Relaxed structures from a DFT study of an adlayer of CN on Al/Ru-terminated RuAl(110)

They can include metastable forms and reference structures, such as a clean host or a free molecule. Learned potentials proposed many of the starting structures, and made any amorphous part.

A slab (Al32C9N9Ru32), relaxed in rev-vdW-DF2 with the first 32 atoms held:
82
Lattice="10.3674 0 0 -3.4558 9.7744 0 0 0 22.5" pbc="T T F"
Ru 0.864 1.222 6
Al 3.456 1.222 6
Ru 6.048 1.222 6
Al 8.639 1.222 6
Al 0 3.665 6
Ru 2.592 3.665 6
Al 5.184 3.665 6
Ru 7.776 3.665 6
Ru -0.864 6.109 6
Al 1.728 6.109 6
Ru 4.32 6.109 6
Al 6.912 6.109 6
Al -1.728 8.553 6
Ru 0.864 8.553 6
Al 3.456 8.553 6
Ru 6.048 8.553 6
Al 0 0 8.116
Ru 2.592 0 8.116
Al 5.184 0 8.116
Ru 7.776 0 8.116
Ru -0.864 2.444 8.116
Al 1.728 2.444 8.116
Ru 4.32 2.444 8.116
Al 6.912 2.444 8.116
Al -1.728 4.887 8.116
Ru 0.864 4.887 8.116
Al 3.456 4.887 8.116
Ru 6.048 4.887 8.116
Ru -2.592 7.331 8.116
Al 0 7.331 8.116
Ru 2.592 7.331 8.116
Al 5.184 7.331 8.116
Ru 6.032 1.234 10.185
Al 8.644 1.234 10.231
Ru 2.568 3.646 10.227
Ru 7.754 3.676 10.191
Ru -0.858 6.114 10.171
Ru 4.332 6.138 10.228
Ru 0.859 8.546 10.173
Al 3.46 8.549 10.23
Al -1.733 8.552 10.237
Ru 0.853 1.213 10.267
Al 3.443 1.234 10.259
Al -0.005 3.654 10.259
Al 5.158 3.685 10.258
Al 1.74 6.101 10.261
Al 6.898 6.119 10.258
Ru 6.049 8.563 10.252
Al 5.173 -0.001 12.134
Al -1.714 4.906 12.134
Al 6.836 2.488 12.172
Al 3.409 4.92 12.181
Al 0.051 7.288 12.155
Al 1.644 2.4 12.336
Al 5.2 7.425 12.344
Al -3.366 9.701 12.301
Ru 7.771 0.07 12.422
Ru 4.284 2.472 12.438
Ru 9.412 2.483 12.441
Ru 0.854 4.875 12.391
Ru 6.006 4.919 12.438
Ru -2.58 7.308 12.449
Ru 2.61 7.366 12.382
Ru 2.624 0.003 12.456
C 6.489 0.821 13.68
C 3.093 3.346 13.702
C 8.238 3.413 13.669
C 4.772 5.733 13.696
C -1.33 6.454 13.675
C 0.391 8.855 13.651
C 9.114 0.633 13.776
N 5.536 1.516 13.946
N 2.097 4.012 13.899
N -0.359 5.787 13.94
N 3.796 6.429 13.896
N 7.277 4.058 14.011
N 1.332 8.169 13.965
C 6.77 7.757 14.12
C 2.097 0.793 14.227
N 9.756 1.314 14.531
N 6.242 7.902 15.161
N 2.054 1.153 15.343

A slab (Al32C10N10Ru32), relaxed in rev-vdW-DF2 with the first 32 atoms held:
84
Lattice="10.3674 0 0 -3.4558 9.7744 0 0 0 22.5" pbc="T T F"
Ru 0.864 1.222 6
Al 3.456 1.222 6
Ru 6.048 1.222 6
Al 8.639 1.222 6
Al 0 3.665 6
Ru 2.592 3.665 6
Al 5.184 3.665 6
Ru 7.776 3.665 6
Ru -0.864 6.109 6
Al 1.728 6.109 6
Ru 4.32 6.109 6
Al 6.912 6.109 6
Al -1.728 8.553 6
Ru 0.864 8.553 6
Al 3.456 8.553 6
Ru 6.048 8.553 6
Al 0 0 8.116
Ru 2.592 0 8.116
Al 5.184 0 8.116
Ru 7.776 0 8.116
Ru -0.864 2.444 8.116
Al 1.728 2.444 8.116
Ru 4.32 2.444 8.116
Al 6.912 2.444 8.116
Al -1.728 4.887 8.116
Ru 0.864 4.887 8.116
Al 3.456 4.887 8.116
Ru 6.048 4.887 8.116
Ru -2.592 7.331 8.116
Al 0 7.331 8.116
Ru 2.592 7.331 8.116
Al 5.184 7.331 8.116
Ru 6.056 1.232 10.146
Ru 0.864 8.562 10.147
Al 3.445 1.243 10.238
Al 8.66 1.22 10.231
Al 5.165 3.677 10.22
Ru 7.78 3.663 10.179
Ru -0.864 6.096 10.201
Al 1.743 6.089 10.217
Al 6.889 6.124 10.209
Al -1.746 8.565 10.225
Al 3.466 8.552 10.203
Ru 0.872 1.219 10.287
Al 0.023 3.642 10.263
Ru 2.573 3.668 10.288
Ru 4.309 6.11 10.294
Ru 6.06 8.54 10.312
Al 5.146 0.048 12.09
Al 6.883 2.452 12.118
Al -1.678 4.84 12.141
Al 0.017 7.305 12.1
Al 10.231 0.121 12.318
Al 3.543 4.764 12.333
Al 5 7.417 12.334
Ru -0.832 9.69 12.347
Ru 7.731 0.027 12.413
Al 1.788 2.39 12.381
Ru 4.293 2.394 12.435
Ru 9.481 2.503 12.438
Ru 6.099 4.901 12.376
Ru 2.457 7.371 12.399
Ru 0.893 4.852 12.68
Ru -2.519 7.248 12.661
C 6.53 0.915 13.629
C 7.188 3.962 13.652
C 6.365 6.587 13.748
C 1.314 8.348 13.671
C -2.302 8.882 13.68
C 2.648 6.079 13.797
N 8.107 3.237 13.935
C 0.457 3.326 13.89
C -1.203 6.367 13.857
N 5.661 1.651 14.004
N 1.038 0.247 14.082
C 3.255 2.394 14.144
N 0.45 9.033 14.142
C 5.066 9.267 14.186
N 2.547 5.012 14.349
N 5.323 6.261 14.266
N -0.279 5.867 14.418
N 0.155 2.611 14.799
N 2.963 2.224 15.269
N 5.375 9.041 15.294

A slab (Al32C10N10Ru32), relaxed in rev-vdW-DF2 with the first 32 atoms held:
84
Lattice="10.3674 0 0 -3.4558 9.7744 0 0 0 22.5" pbc="T T F"
Ru 0.864 1.222 6
Al 3.456 1.222 6
Ru 6.048 1.222 6
Al 8.639 1.222 6
Al 0 3.665 6
Ru 2.592 3.665 6
Al 5.184 3.665 6
Ru 7.776 3.665 6
Ru -0.864 6.109 6
Al 1.728 6.109 6
Ru 4.32 6.109 6
Al 6.912 6.109 6
Al -1.728 8.553 6
Ru 0.864 8.553 6
Al 3.456 8.553 6
Ru 6.048 8.553 6
Al 0 0 8.116
Ru 2.592 0 8.116
Al 5.184 0 8.116
Ru 7.776 0 8.116
Ru -0.864 2.444 8.116
Al 1.728 2.444 8.116
Ru 4.32 2.444 8.116
Al 6.912 2.444 8.116
Al -1.728 4.887 8.116
Ru 0.864 4.887 8.116
Al 3.456 4.887 8.116
Ru 6.048 4.887 8.116
Ru -2.592 7.331 8.116
Al 0 7.331 8.116
Ru 2.592 7.331 8.116
Al 5.184 7.331 8.116
Ru 6.05 1.221 10.147
Al 8.656 1.208 10.215
Al 0.022 3.652 10.227
Ru 7.774 3.66 10.153
Ru -0.875 6.117 10.191
Al 1.748 6.093 10.226
Al 6.881 6.114 10.221
Al 3.474 8.542 10.215
Al -1.743 8.58 10.221
Ru 0.869 8.556 10.153
Ru 0.867 1.229 10.303
Al 3.45 1.224 10.254
Ru 2.588 3.668 10.315
Al 5.18 3.671 10.254
Ru 4.314 6.104 10.303
Ru 6.069 8.538 10.275
Al 5.206 -0.001 12.107
Al 6.92 2.423 12.108
Al 8.609 4.917 12.104
Al -0.038 7.35 12.104
Al 10.28 0.073 12.342
Ru 9.454 2.52 12.341
Ru 2.504 7.353 12.341
Al 5.085 7.389 12.341
Ru 7.763 0.009 12.388
Al 1.896 2.31 12.354
Al 3.637 4.773 12.354
Ru 6.191 4.863 12.444
Ru -0.793 9.647 12.444
Ru 4.363 2.413 12.451
Ru 0.766 4.956 12.647
Ru 7.721 7.37 12.611
C 6.551 0.865 13.632
C 0.547 3.32 13.672
C 7.359 3.875 13.681
C 2.236 5.708 13.671
C 0.528 8.874 13.681
C -0.524 5.869 13.848
C 6.389 6.553 13.863
C -2.32 8.897 13.863
N 5.626 1.52 14.023
N 0.614 2.17 14.066
C 3.494 3.029 14.142
N 3.342 6.03 14.066
N 8.197 3.169 14.172
N 1.473 8.321 14.173
C 5.094 9.23 14.16
N -1.352 6.454 14.469
N 5.873 5.937 14.75
N -1.909 9.588 14.749
N 3.125 3.29 15.225
N 5.377 9.034 15.281

A slab (Al32C10N10Ru32), relaxed in rev-vdW-DF2 with the first 32 atoms held:
84
Lattice="10.3674 0 0 -3.4558 9.7744 0 0 0 22.5" pbc="T T F"
Ru 0.864 1.222 6
Al 3.456 1.222 6
Ru 6.048 1.222 6
Al 8.639 1.222 6
Al 0 3.665 6
Ru 2.592 3.665 6
Al 5.184 3.665 6
Ru 7.776 3.665 6
Ru -0.864 6.109 6
Al 1.728 6.109 6
Ru 4.32 6.109 6
Al 6.912 6.109 6
Al -1.728 8.553 6
Ru 0.864 8.553 6
Al 3.456 8.553 6
Ru 6.048 8.553 6
Al 0 0 8.116
Ru 2.592 0 8.116
Al 5.184 0 8.116
Ru 7.776 0 8.116
Ru -0.864 2.444 8.116
Al 1.728 2.444 8.116
Ru 4.32 2.444 8.116
Al 6.912 2.444 8.116
Al -1.728 4.887 8.116
Ru 0.864 4.887 8.116
Al 3.456 4.887 8.116
Ru 6.048 4.887 8.116
Ru -2.592 7.331 8.116
Al 0 7.331 8.116
Ru 2.592 7.331 8.116
Al 5.184 7.331 8.116
Al 3.442 1.235 10.224
Ru 6.05 1.239 10.182
Al 8.662 1.205 10.213
Al 0.02 3.641 10.208
Al 5.155 3.675 10.245
Ru 7.776 3.669 10.202
Ru -0.85 6.09 10.172
Al 1.747 6.112 10.236
Al 6.886 6.121 10.217
Al -1.73 8.562 10.202
Ru 0.876 8.556 10.16
Al 3.467 8.553 10.229
Ru 0.845 1.234 10.315
Ru 2.569 3.666 10.27
Ru 4.321 6.109 10.265
Ru 6.049 8.548 10.294
Al 5.199 0.017 12.115
Al 8.598 4.899 12.131
Al 0.002 7.339 12.096
Al 6.873 2.497 12.151
Al 3.419 4.906 12.217
Al 1.823 2.383 12.337
Al 5.015 7.397 12.303
Al -3.319 9.628 12.333
Ru 7.759 0.088 12.396
Ru 4.355 2.435 12.408
Ru -2.534 7.206 12.401
Ru 2.509 7.353 12.439
Ru -0.83 9.745 12.417
Ru -0.89 2.537 12.621
Ru 0.844 4.887 12.589
Ru 5.943 4.899 12.715
C 0.439 8.926 13.627
C 6.516 0.831 13.669
C 9.285 0.918 13.716
C -1.263 6.479 13.719
C 8.211 3.437 13.847
C 4.588 4.002 13.834
C 2.165 5.717 13.815
C 6.526 6.988 13.787
C 0.624 3.263 13.942
N 5.55 1.47 13.995
N 1.407 8.397 14.098
C 1.889 0.322 14.257
N 7.322 4.072 14.325
N 5.516 6.559 14.296
N 5.887 9.624 14.277
N -0.432 5.897 14.351
N 3.749 3.454 14.499
N 2.848 6.227 14.657
N 0.972 3.112 15.073
N 1.627 0.34 15.4

A slab (Al32C10N10Ru32), relaxed in rev-vdW-DF2 with the first 32 atoms held:
84
Lattice="10.3674 0 0 -3.4558 9.7744 0 0 0 22.5" pbc="T T F"
Ru 0.864 1.222 6
Al 3.456 1.222 6
Ru 6.048 1.222 6
Al 8.639 1.222 6
Al 0 3.665 6
Ru 2.592 3.665 6
Al 5.184 3.665 6
Ru 7.776 3.665 6
Ru -0.864 6.109 6
Al 1.728 6.109 6
Ru 4.32 6.109 6
Al 6.912 6.109 6
Al -1.728 8.553 6
Ru 0.864 8.553 6
Al 3.456 8.553 6
Ru 6.048 8.553 6
Al 0 0 8.116
Ru 2.592 0 8.116
Al 5.184 0 8.116
Ru 7.776 0 8.116
Ru -0.864 2.444 8.116
Al 1.728 2.444 8.116
Ru 4.32 2.444 8.116
Al 6.912 2.444 8.116
Al -1.728 4.887 8.116
Ru 0.864 4.887 8.116
Al 3.456 4.887 8.116
Ru 6.048 4.887 8.116
Ru -2.592 7.331 8.116
Al 0 7.331 8.116
Ru 2.592 7.331 8.116
Al 5.184 7.331 8.116
Al 3.448 1.229 10.227
Ru 6.055 1.235 10.166
Al 8.656 1.196 10.239
Al 0.028 3.637 10.213
Al 5.161 3.679 10.23
Ru 7.786 3.677 10.185
Ru -0.847 6.088 10.173
Al 1.752 6.101 10.239
Al 6.886 6.128 10.216
Ru 0.871 8.547 10.155
Al -1.734 8.562 10.206
Al 3.466 8.551 10.231
Ru 0.846 1.226 10.316
Ru 2.577 3.657 10.29
Ru 4.325 6.112 10.269
Ru 6.045 8.55 10.293
Al 6.91 2.515 12.115
Al 8.596 4.902 12.132
Al 0.007 7.329 12.099
Al 1.762 9.742 12.098
Al 3.439 4.896 12.223
Al 1.838 2.366 12.332
Al 5.007 7.431 12.312
Al -3.339 9.634 12.345
Ru 7.726 0.095 12.394
Ru 4.443 2.381 12.424
Ru -2.534 7.208 12.402
Ru 2.516 7.333 12.436
Ru -0.835 9.732 12.431
Ru 9.468 2.537 12.635
Ru 0.845 4.873 12.583
Ru 5.933 4.909 12.709
C 0.442 8.922 13.632
C 9.222 0.916 13.7
C 5.68 1.453 13.657
C -1.262 6.48 13.717
C 2.183 5.683 13.809
C 6.52 6.989 13.783
C 0.64 3.228 13.931
C 8.212 3.455 13.856
C 4.627 3.974 13.88
N 1.428 8.38 14.052
N 6.542 0.858 14.241
N 5.815 9.588 14.204
C 1.821 0.272 14.251
N 7.33 4.114 14.315
N -0.418 5.893 14.327
N 5.506 6.563 14.284
N 3.936 3.374 14.655
N 2.853 6.17 14.674
N 1.083 3.084 15.03
N 1.526 0.276 15.386

A slab (Al32C11N11Ru32), relaxed in rev-vdW-DF2 with the first 32 atoms held:
86
Lattice="10.3674 0 0 -3.4558 9.7744 0 0 0 22.5" pbc="T T F"
Ru 0.864 1.222 6
Al 3.456 1.222 6
Ru 6.048 1.222 6
Al 8.639 1.222 6
Al 0 3.665 6
Ru 2.592 3.665 6
Al 5.184 3.665 6
Ru 7.776 3.665 6
Ru -0.864 6.109 6
Al 1.728 6.109 6
Ru 4.32 6.109 6
Al 6.912 6.109 6
Al -1.728 8.553 6
Ru 0.864 8.553 6
Al 3.456 8.553 6
Ru 6.048 8.553 6
Al 0 0 8.116
Ru 2.592 0 8.116
Al 5.184 0 8.116
Ru 7.776 0 8.116
Ru -0.864 2.444 8.116
Al 1.728 2.444 8.116
Ru 4.32 2.444 8.116
Al 6.912 2.444 8.116
Al -1.728 4.887 8.116
Ru 0.864 4.887 8.116
Al 3.456 4.887 8.116
Ru 6.048 4.887 8.116
Ru -2.592 7.331 8.116
Al 0 7.331 8.116
Ru 2.592 7.331 8.116
Al 5.184 7.331 8.116
Al 3.429 1.23 10.229
Ru 6.025 1.242 10.163
Al 8.652 1.218 10.217
Al 5.171 3.687 10.215
Ru 7.781 3.656 10.163
Ru -0.852 6.105 10.175
Al 1.756 6.089 10.21
Al 6.891 6.119 10.214
Al 3.461 8.55 10.206
Al -1.751 8.578 10.228
Ru 0.865 8.561 10.153
Ru 0.865 1.227 10.297
Al 0.028 3.642 10.254
Ru 2.588 3.655 10.31
Ru 4.327 6.107 10.309
Ru 6.058 8.535 10.321
Al 5.14 0.021 12.111
Al 6.916 2.416 12.11
Al -1.641 4.853 12.086
Al 0.023 7.309 12.095
Al 10.207 0.133 12.321
Al 3.517 4.831 12.286
Ru 7.714 0.054 12.392
Al 1.766 2.407 12.369
Ru 9.441 2.517 12.442
Ru 6.184 4.827 12.434
Ru 2.468 7.327 12.411
Al 4.995 7.434 12.362
Ru -0.818 9.711 12.369
Ru 4.312 2.445 12.631
Ru -2.485 7.219 12.581
Ru 0.873 4.849 12.694
C 6.469 0.846 13.649
C -2.334 8.83 13.644
C 7.403 3.899 13.658
C 1.298 8.264 13.679
C 2.597 6.015 13.841
C -1.217 6.337 13.824
C 6.376 6.667 13.757
C 0.417 3.325 13.882
C 4.84 3.884 14.01
N 0.931 0.163 14.088
N 0.38 8.893 14.127
C 3.082 2.084 14.18
N 8.036 3.044 14.21
C 5.026 9.528 14.229
N 5.572 1.354 14.255
N 5.372 6.824 14.39
N 2.359 5.038 14.501
N -0.363 5.808 14.463
N 0.121 2.576 14.765
N 5.051 4.181 15.137
N 2.741 1.918 15.291
N 5.288 9.465 15.37

A slab (Al32C11N11Ru32), relaxed in rev-vdW-DF2 with the first 32 atoms held:
86
Lattice="10.3674 0 0 -3.4558 9.7744 0 0 0 22.5" pbc="T T F"
Ru 0.864 1.222 6
Al 3.456 1.222 6
Ru 6.048 1.222 6
Al 8.639 1.222 6
Al 0 3.665 6
Ru 2.592 3.665 6
Al 5.184 3.665 6
Ru 7.776 3.665 6
Ru -0.864 6.109 6
Al 1.728 6.109 6
Ru 4.32 6.109 6
Al 6.912 6.109 6
Al -1.728 8.553 6
Ru 0.864 8.553 6
Al 3.456 8.553 6
Ru 6.048 8.553 6
Al 0 0 8.116
Ru 2.592 0 8.116
Al 5.184 0 8.116
Ru 7.776 0 8.116
Ru -0.864 2.444 8.116
Al 1.728 2.444 8.116
Ru 4.32 2.444 8.116
Al 6.912 2.444 8.116
Al -1.728 4.887 8.116
Ru 0.864 4.887 8.116
Al 3.456 4.887 8.116
Ru 6.048 4.887 8.116
Ru -2.592 7.331 8.116
Al 0 7.331 8.116
Ru 2.592 7.331 8.116
Al 5.184 7.331 8.116
Al 3.439 1.229 10.208
Ru 6.034 1.237 10.164
Al 8.662 1.22 10.221
Al 0.01 3.637 10.226
Al 5.169 3.684 10.216
Ru 7.775 3.67 10.166
Ru -0.852 6.106 10.187
Al 1.754 6.102 10.215
Al 6.886 6.129 10.227
Al 3.459 8.539 10.226
Al -1.755 8.574 10.203
Ru 0.85 8.562 10.17
Ru 0.876 1.214 10.282
Ru 2.592 3.659 10.274
Ru 4.326 6.1 10.324
Ru 6.062 8.543 10.316
Al 6.966 2.434 12.111
Al -1.685 4.876 12.116
Al 0.022 7.311 12.113
Al 1.769 9.76 12.109
Al 1.784 2.406 12.246
Al 3.46 4.844 12.282
Ru 7.754 0.064 12.405
Al 10.285 0.08 12.351
Ru -0.877 2.514 12.403
Ru 2.443 7.342 12.432
Al 4.987 7.445 12.359
Ru 2.654 0.006 12.547
Ru 4.369 2.415 12.546
Ru 6.146 4.825 12.451
Ru -2.453 7.32 12.512
Ru 0.91 4.824 12.699
C 6.52 0.903 13.652
C 7.345 3.936 13.7
C 6.415 6.63 13.675
C 1.273 8.293 13.692
C 0.588 3.242 13.822
C -1.253 6.415 13.781
C 2.995 1.517 13.938
C 4.598 3.917 13.93
C 2.21 5.7 13.929
C -2.267 9.032 13.865
N 8.184 3.201 14.136
N 5.669 1.488 14.255
N 5.448 6.897 14.334
C 4.954 9.564 14.29
N 0.324 2.199 14.369
N -0.479 5.714 14.359
N 0.437 8.816 14.369
N 2.761 6.379 14.744
N -2.547 9.159 15.016
N 2.895 1.804 15.087
N 4.624 4.229 15.072
N 5.088 9.563 15.455

A slab (Al32C11N11Ru32), relaxed in rev-vdW-DF2 with the first 32 atoms held:
86
Lattice="10.3674 0 0 -3.4558 9.7744 0 0 0 22.5" pbc="T T F"
Ru 0.864 1.222 6
Al 3.456 1.222 6
Ru 6.048 1.222 6
Al 8.639 1.222 6
Al 0 3.665 6
Ru 2.592 3.665 6
Al 5.184 3.665 6
Ru 7.776 3.665 6
Ru -0.864 6.109 6
Al 1.728 6.109 6
Ru 4.32 6.109 6
Al 6.912 6.109 6
Al -1.728 8.553 6
Ru 0.864 8.553 6
Al 3.456 8.553 6
Ru 6.048 8.553 6
Al 0 0 8.116
Ru 2.592 0 8.116
Al 5.184 0 8.116
Ru 7.776 0 8.116
Ru -0.864 2.444 8.116
Al 1.728 2.444 8.116
Ru 4.32 2.444 8.116
Al 6.912 2.444 8.116
Al -1.728 4.887 8.116
Ru 0.864 4.887 8.116
Al 3.456 4.887 8.116
Ru 6.048 4.887 8.116
Ru -2.592 7.331 8.116
Al 0 7.331 8.116
Ru 2.592 7.331 8.116
Al 5.184 7.331 8.116
Ru 0.852 1.226 10.157
Al 3.477 1.208 10.23
Al 8.625 1.244 10.219
Al 5.215 3.645 10.223
Al -0.022 3.672 10.224
Ru 2.595 3.669 10.182
Al 1.706 6.127 10.214
Ru 4.326 6.113 10.161
Al 6.925 6.105 10.204
Al -1.726 8.549 10.211
Al 3.422 8.558 10.232
Ru 6.009 8.567 10.16
Ru 6.048 1.215 10.319
Ru 7.799 3.663 10.283
Ru -0.851 6.09 10.319
Ru 0.865 8.555 10.316
Al 1.758 2.443 12.093
Al 3.493 4.873 12.108
Al 5.179 7.299 12.119
Al 6.876 9.754 12.088
Al 6.978 2.422 12.266
Al -0.193 7.487 12.323
Ru 2.455 0.109 12.402
Ru 5.985 4.827 12.393
Al 8.472 4.986 12.365
Ru 2.646 7.225 12.401
Ru 7.686 7.372 12.395
Al 1.742 9.757 12.354
Ru -0.778 2.375 12.51
Ru 0.929 4.783 12.556
Ru 4.309 9.757 12.602
Ru 4.245 2.445 12.685
C 1.159 0.97 13.646
C 1.067 6.391 13.636
C 3.899 6.463 13.69
C 6.471 8.23 13.662
C 2.969 3.454 13.845
C -0.514 4.208 13.756
C 3.823 0.895 13.906
C 5.989 3.523 13.858
C 8.197 1.501 13.95
N 4.897 5.896 14.044
N 0.789 7.46 14.126
C 3.049 9.351 14.125
C -1.976 6.986 14.24
N 5.651 8.809 14.311
N 0.527 1.687 14.367
N 8.84 4.312 14.393
N 2.223 4.089 14.522
N 5.56 2.766 14.684
N 3.402 0.202 14.783
N 8.175 1.783 15.103
N 2.68 9.202 15.231
N -1.74 6.898 15.386

A slab (Al32C11N11Ru32), relaxed in rev-vdW-DF2 with the first 32 atoms held:
86
Lattice="10.3674 0 0 -3.4558 9.7744 0 0 0 22.5" pbc="T T F"
Ru 0.864 1.222 6
Al 3.456 1.222 6
Ru 6.048 1.222 6
Al 8.639 1.222 6
Al 0 3.665 6
Ru 2.592 3.665 6
Al 5.184 3.665 6
Ru 7.776 3.665 6
Ru -0.864 6.109 6
Al 1.728 6.109 6
Ru 4.32 6.109 6
Al 6.912 6.109 6
Al -1.728 8.553 6
Ru 0.864 8.553 6
Al 3.456 8.553 6
Ru 6.048 8.553 6
Al 0 0 8.116
Ru 2.592 0 8.116
Al 5.184 0 8.116
Ru 7.776 0 8.116
Ru -0.864 2.444 8.116
Al 1.728 2.444 8.116
Ru 4.32 2.444 8.116
Al 6.912 2.444 8.116
Al -1.728 4.887 8.116
Ru 0.864 4.887 8.116
Al 3.456 4.887 8.116
Ru 6.048 4.887 8.116
Ru -2.592 7.331 8.116
Al 0 7.331 8.116
Ru 2.592 7.331 8.116
Al 5.184 7.331 8.116
Ru 0.844 1.227 10.155
Al 3.469 1.202 10.211
Al 8.62 1.242 10.221
Al -0.022 3.677 10.219
Ru 2.602 3.667 10.184
Al 5.226 3.658 10.231
Al 1.708 6.125 10.205
Ru 4.334 6.115 10.163
Al 6.921 6.093 10.233
Al -1.73 8.554 10.217
Al 3.424 8.561 10.225
Ru 6.01 8.564 10.165
Ru 6.045 1.219 10.305
Ru 7.795 3.658 10.297
Ru -0.853 6.097 10.317
Ru 0.862 8.555 10.304
Al 1.737 2.44 12.086
Al 3.504 4.885 12.098
Al 5.182 7.306 12.13
Al 6.888 9.762 12.095
Al 6.943 2.426 12.286
Al -0.198 7.504 12.323
Al 1.75 9.757 12.335
Ru 2.477 0.131 12.409
Ru 5.982 4.861 12.445
Al 8.474 4.995 12.351
Ru 2.621 7.24 12.382
Ru 7.69 7.38 12.405
Ru -0.796 2.382 12.506
Ru 0.952 4.792 12.54
Ru 4.28 2.453 12.619
Ru 4.308 9.753 12.588
C 1.061 6.397 13.631
C 1.187 0.975 13.659
C -0.477 4.205 13.721
C 3.862 6.498 13.676
C 6.482 8.246 13.67
C 2.997 3.443 13.806
C 3.915 0.94 13.901
C 8.169 1.51 13.937
C 5.638 3.222 13.886
N 4.879 5.934 13.981
N 0.773 7.46 14.127
C 3.057 9.331 14.114
C -1.98 6.953 14.245
N 0.506 1.679 14.35
N -1.516 4.288 14.321
N 5.655 8.824 14.31
N 2.267 4.074 14.502
N 3.447 0.251 14.757
N 6.216 3.743 14.789
N 8.119 1.743 15.101
N 2.695 9.176 15.222
N -1.736 6.842 15.387

A slab (Al32C12N12Ru32), relaxed in rev-vdW-DF2 with the first 32 atoms held:
88
Lattice="10.3674 0 0 -3.4558 9.7744 0 0 0 22.5" pbc="T T F"
Ru 0.864 1.222 6
Al 3.456 1.222 6
Ru 6.048 1.222 6
Al 8.639 1.222 6
Al 0 3.665 6
Ru 2.592 3.665 6
Al 5.184 3.665 6
Ru 7.776 3.665 6
Ru -0.864 6.109 6
Al 1.728 6.109 6
Ru 4.32 6.109 6
Al 6.912 6.109 6
Al -1.728 8.553 6
Ru 0.864 8.553 6
Al 3.456 8.553 6
Ru 6.048 8.553 6
Al 0 0 8.116
Ru 2.592 0 8.116
Al 5.184 0 8.116
Ru 7.776 0 8.116
Ru -0.864 2.444 8.116
Al 1.728 2.444 8.116
Ru 4.32 2.444 8.116
Al 6.912 2.444 8.116
Al -1.728 4.887 8.116
Ru 0.864 4.887 8.116
Al 3.456 4.887 8.116
Ru 6.048 4.887 8.116
Ru -2.592 7.331 8.116
Al 0 7.331 8.116
Ru 2.592 7.331 8.116
Al 5.184 7.331 8.116
Ru 0.887 1.213 10.175
Al 3.476 1.198 10.206
Al 8.63 1.243 10.203
Al -0.02 3.666 10.214
Ru 2.587 3.688 10.184
Al 5.206 3.661 10.179
Al 1.705 6.141 10.202
Ru 4.334 6.109 10.168
Al 6.937 6.093 10.197
Al -1.707 8.535 10.22
Al 3.435 8.553 10.223
Ru 6.038 8.567 10.191
Ru 6.044 1.216 10.317
Ru 7.772 3.667 10.299
Ru -0.87 6.089 10.305
Ru 0.856 8.559 10.304
Al 1.688 2.482 12.103
Al 3.408 4.952 12.107
Al 5.148 7.351 12.108
Al -3.43 9.773 12.123
Al 6.829 2.512 12.255
Al -0.056 7.34 12.272
Al 1.868 9.656 12.322
Ru -0.777 2.355 12.377
Al -1.675 4.82 12.352
Ru 2.656 7.243 12.421
Ru 2.549 0.023 12.496
Ru 4.196 2.547 12.482
Ru 5.987 4.91 12.549
Ru 7.641 7.318 12.455
Ru 0.815 4.897 12.706
Ru 4.335 9.763 12.724
C 4.142 1.037 13.672
C 0.492 1.632 13.701
C 8.052 1.631 13.719
C 2.958 3.496 13.72
C 3.935 6.524 13.715
C 6.47 8.278 13.715
C 7.397 5.581 13.883
C 1.136 6.504 13.869
C -1.366 8.205 13.872
C 5.533 3.449 13.967
N 1.46 1.139 14.207
N 8.053 2.741 14.193
N 0.834 9.735 14.189
N 4.828 6.042 14.345
C -0.119 4.405 14.404
N 5.923 9.12 14.363
N 2.401 4.241 14.462
C 3.409 9.505 14.489
N 1.48 7.198 14.775
N 7.708 5.606 15.028
N -1.251 8.064 15.043
N 5.533 3.131 15.113
N -0.341 4.107 15.514
N 3.164 9.476 15.633

A slab (Al32C12N12Ru32), relaxed in rev-vdW-DF2 with the first 32 atoms held:
88
Lattice="10.3674 0 0 -3.4558 9.7744 0 0 0 22.5" pbc="T T F"
Ru 0.864 1.222 6
Al 3.456 1.222 6
Ru 6.048 1.222 6
Al 8.639 1.222 6
Al 0 3.665 6
Ru 2.592 3.665 6
Al 5.184 3.665 6
Ru 7.776 3.665 6
Ru -0.864 6.109 6
Al 1.728 6.109 6
Ru 4.32 6.109 6
Al 6.912 6.109 6
Al -1.728 8.553 6
Ru 0.864 8.553 6
Al 3.456 8.553 6
Ru 6.048 8.553 6
Al 0 0 8.116
Ru 2.592 0 8.116
Al 5.184 0 8.116
Ru 7.776 0 8.116
Ru -0.864 2.444 8.116
Al 1.728 2.444 8.116
Ru 4.32 2.444 8.116
Al 6.912 2.444 8.116
Al -1.728 4.887 8.116
Ru 0.864 4.887 8.116
Al 3.456 4.887 8.116
Ru 6.048 4.887 8.116
Ru -2.592 7.331 8.116
Al 0 7.331 8.116
Ru 2.592 7.331 8.116
Al 5.184 7.331 8.116
Ru 0.865 1.226 10.145
Al 3.478 1.202 10.208
Al 8.621 1.238 10.213
Al -0.021 3.684 10.209
Ru 2.59 3.673 10.187
Al 5.199 3.661 10.226
Al 1.707 6.133 10.219
Ru 4.325 6.097 10.152
Al 6.931 6.08 10.232
Al -1.713 8.532 10.196
Al 3.443 8.546 10.212
Ru 6.048 8.555 10.183
Ru 6.057 1.219 10.339
Ru 7.775 3.666 10.306
Ru -0.858 6.109 10.329
Ru 0.859 8.555 10.302
Al 1.691 2.481 12.1
Al 3.439 4.883 12.112
Al 5.199 7.339 12.083
Al -3.416 9.77 12.104
Ru 2.509 0.068 12.301
Al 6.761 2.586 12.32
Al 1.914 9.64 12.318
Ru -0.773 2.356 12.362
Al -1.677 4.833 12.353
Ru 5.94 4.968 12.436
Ru 2.707 7.227 12.395
Al -0.045 7.401 12.38
Ru 4.24 2.483 12.634
Ru 0.83 4.89 12.641
Ru 7.741 7.364 12.568
Ru 4.375 9.708 12.674
C 3.973 0.814 13.586
C 8.076 1.579 13.649
C 0.467 1.576 13.685
C 3.967 6.417 13.66
C 2.949 3.442 13.78
C 7.398 5.778 13.785
C 6.471 8.318 13.767
C 1.237 6.459 13.851
N 0.641 9.438 13.963
N 7.889 2.7 14.067
N 1.372 0.945 14.151
C -1.506 7.685 14.222
C -0.301 4.513 14.252
N 4.719 5.735 14.293
C 5.206 2.744 14.397
C 3.286 9.509 14.356
N 2.211 4.072 14.466
N 5.809 8.979 14.502
N 7.204 5.128 14.765
N 1.581 7.038 14.833
N -1.175 7.809 15.34
N -0.609 4.315 15.366
N 5.463 2.791 15.538
N 2.944 9.53 15.475
